Calculated properties

| Formula | Symmetry | Method | Enthalpy of formation [eV per atom] |
|---|---|---|---|
| half-Heusler SnPtZr | - | DFT (r2SCAN) | -1.15 |
| LaOBr | P4/nmm | r2SCAN+rVV10 | -3.34 |
| Lu₂SrS₄ | Pnma | DFT (r2SCAN) | -2.41 |
| Na2Ni3O6 | C2/m | r2SCAN+U | -1.23 |
| Bi₂GeS₄ | R3̄m | HSE06+D3 | -0.33 |
| Cd₂HgMgS₄ | I4̄2m | r2SCANh | -0.90 |
| Pt₂Te₃ | R3̄m | r2SCAN+rVV10 | -0.41 |
| Mo₂Zr₂C₃ | C2/m | DFT (r2SCAN) | -0.62 |